SrHgCd₂GeS₆ (No. 9) was studied in hybrid DFT (HSE06), where its theoretical minimum direct band gap equals 2.75 eV, its theoretical electronic band gap Eg with SOC included equals 2.74 eV, its calculated density equals 4.52 g/cm3 and its energy relative to the most stable decomposition products equals 32 meV/atom.

NaLi₃TiTeSe₃ (No. 19) was studied in hybrid DFT (HSE06), where its theoretical minimum direct band gap equals 2.71 eV and its theoretical electronic band gap Eg with SOC included equals 2.60 eV.